| compound | case | method | remark | free-surface segregation energy from its most stable form, which pushes one Co off its site into an interstice, in bulk CoSi2 (negative if bound) (solute left where the cleavage finds it) [eV] |
|---|---|---|---|---|
| interstitial C at the Σ5 (310)[001] symmetric tilt grain boundary in fluorite CoSi2 | one solute atom per 0.89 nm² | r²SCAN | not checked against measurements; it's nearly two separate defects in one place; may depend strongly on the coverage; the host has moments that may be an artifact; the fracture surfaces are metastable | -1.78 |